First-principles data

Formula	Symmetry	Theory	Density of states within about 0.2 eV of the Fermi energy [states/eV per atom]	Mean Fermi velocity ⟨vF⟩ [10⁵ m/s]	Polycrystalline shear modulus in the Voigt-Reuss-Hill approximation [GPa]	Aggregate Young's modulus Y (VRH) [GPa]	Elastic constant C11 [GPa]	Elastic constant C12 [GPa]
BiHfTi₂	P4/mmm	DFT-PBEsol	1.176	2.260	53.70	139.0	152.2	109.8